First-principles data

[optB88-vdW on rev-vdW-DF2 geometries] bare Cu(100), ordered monolayer of the alcohol C4H10O (R-OH → RO* + ½ H2, R = butyl), 3.94 molecules per nm², 1 per cell (remark: this kind of calculation missed its lab check; such changes were mostly too negative; noisy by about 0.05 eV): coating-induced work function change = -1.34 eV
[DD-RSH-CAM] hafnium(IV) oxide in #29, Ir_Hf (remark: spin-orbit coupling matters here, and is left out; less sure for a partly filled d or f shell; an unsure finite-size correction): transition level ε(3-/5-) measured from the VBM = 5.70 eV, transition level ε(3-/5-) measured down from the CBM = 1.43 eV
[transition-state theory on r2SCAN+rVV10] amorphous SiOₓ with x = 1.75 (modelled as Si40O70), reaction Si-O + HCl → Si-Cl + H-O of one molecule with one Si-O bond, at one 1.65 Å bond picked for a low transition state, with the attacked Si bonded to 3 O and 1 Si, and the leaving O to 2 Si at an angle of 146° to the bond (remark: not checked against measurements; the glass is a bond-switching model; rough, as the saddle's unstable mode wasn't resolved; no tunnelling or back reaction): log10 of the frequency factor in s⁻¹ at 900 °C, zero-point term included = 11.6
[harmonic transition-state theory on RPBE//rev-vdW-DF2] reaction Rh(hfac)(CO)2* → Rh(hfac)(CO)* + CO* on Rh(111) precovered with 5.7 NH per nm², 1.57 nm² cell, hfac: hexafluoroacetylacetonate (remark: may be too fast, as any rise to the separated fragments isn't counted): 200 °C forward rate constant, log10(k/s⁻¹) = 10.7, 300 °C forward rate constant, log10(k/s⁻¹) = 11.1, 400 °C forward rate constant, log10(k/s⁻¹) = 11.4, log10(sr) at 300 °C, with sr the reactive sticking coefficient without blocking by the layer = -4.2
[HSE06 on r2SCAN geometries] non-crystalline Ga-Zn oxide of metal composition Ga:Zn = 1:1, O atom (bonded to 1 Ga and 2 Zn; 3.98 Å from the defect) at an O vacancy (charge +2; the missing O was bonded to 2 Ga and 1 Zn; nearest metals Ga at 3.0 Å, Zn at 3.0 Å, Ga at 3.0 Å, Ga at 3.0 Å and Ga at 3.7 Å) (remark: such values missed their lab check; a learned potential made the glass; includes a lasting rearrangement of the glass): ¹⁷O QCC (C_Q) = 4.73 MHz
[HSE06] wurtzite gallium mononitride, Ca_Ga-Mg_Ga pair, charge 0, spin 1, about C1 symmetry, nucleus: Ga with 4 N at 1.93 to 1.95 Å, 5.38 Å from the atom with the most spin (remark: the isotropic part lacks core polarization): gallium-69 hyperfine parameter along the principal axis of weakest coupling = -48.5 MHz, intermediate-magnitude principal value of the ⁶⁹Ga hyperfine tensor = -50.6 MHz, ⁶⁹Ga principal hyperfine coupling constant (largest in magnitude) = -51.6 MHz
[transition-state theory on HSE06-D3(BJ)//r2SCAN+rVV10] α-cristobalite SiO2(101) with 4.9 single silanols per nm², reaction O-GaMe2* + Me2NNH2 → O-GaMe(NHNMe2)* + CH4 (co-reactant's ligand exchange; following O-H* + GaMe3 → O-GaMe2* + CH4; the grafted Ga is bonded to one O and one OH of the surface), 1.63 nm² cell (remark: r2SCAN+rVV10 missed its lab check on barriers): log_10 k(100 °C) for barrier crossing by the adsorbed reactant (k in s⁻¹) = -4.0, log_10 k(200 °C) for barrier crossing by the adsorbed reactant (k in s⁻¹) = -0.7, log_10 k(300 °C) for barrier crossing by the adsorbed reactant (k in s⁻¹) = 1.5, log_10 k(400 °C) for barrier crossing by the adsorbed reactant (k in s⁻¹) = 3.0
[optB86b-vdW on r2SCAN geometries] dinickel silicide in #62, Mg_Si (remark: not checked against measurements): heat of solution of magnesium (references: bulk Mg and bulk Si) = 1.00 eV
[DD-r2SCAN] monoclinic zirconium(IV) oxide in #14, Ca_Zr-Ti_Zr pair, minimum-energy configuration at every charge state (remark: the pair may not be bound; the supercell may bias an open shell's anisotropy; not checked against measurements): lowest eigenvalue of the elastic dipole tensor in charge state -3, with the Fermi level at the VBM (positive for lattice expansion) = 4.9 eV, median eigenvalue of Pij for q = -3 and EF = Ev (positive = lattice expansion) = 5.3 eV, most positive principal value of the elastic dipole tensor for charge state -3, Fermi level pinned at the VBM (positive for an expansive defect) = 20.3 eV
[r2SCAN+rVV10 on rescaled r2SCAN geometries] IrO2 in P42/mnm, I trapped at a vacancy of Ir, I next to 6 O, including the vacancy's formation, I taken from I2 gas, removed Ir referred to the pure element (remark: not checked against measurements): solution energy E_sol excluding zero-point energy = 3.72 eV, solution energy including r2SCAN zero-point energy = 3.75 eV
[r2SCAN-D4/SMD//B3LYP-D4 with no outer waters] the aqueous conversion of [Cd(C6H5O2)(H2O)4]⁺ (distorted octahedral, singlet, ligand bound by 1 phenolic O and 1 phenolic OH, protonated at coordinated phenolic O) to [Cd(C6H5O2)(H2O)3]⁺ (trigonal bipyramidal, singlet, ligand bound by 1 phenolic O and 1 phenolic OH, protonated at coordinated phenolic O), balanced by liquid water; ligand, in any protonation state: catecholate (remark: not checked against measurements): standard Gibbs free energy change at 25 °C = 12.6 kJ mol⁻¹
[r2SCAN-D4/SMD//B3LYP-D4 with 12 explicit outer waters] NO3⁻ binding to [Ti(H2O)6]³⁺ in water (giving [Ti(NO3)(H2O)5]²⁺ + H2O), ligand, in any protonation state: nitrate (remark: the same calculation in ωB97M-V/SMD missed its lab check; the method's mean absolute error on like measurements is 2.9 log units): log stability constant (log₁₀ K) at 25 °C = 3.1